Simulation summary

The band of the umbrella of CH3 bonded to N (2 modes per cell) at the reacting site after the step O-H* + O-Hf(C5H5)(NMe2)2* → (O)2Hf(C5H5)(NMe2)* + HNMe2 (earlier: HfCp(NMe2)3 binds at O-H and loses NMe2 as HNMe2) on amorphous SiO2 with 4.1 OH per nm² (1.5 nm² cell) was studied in DFT-PBEsol (remark: such values missed their lab check in r2SCAN+rVV10; one small patch, and a learned potential made the glass; the product may have lower forms), where its intensity-weighted harmonic frequency ΣI_iω_i/ΣI_i equals 1385 cm⁻¹.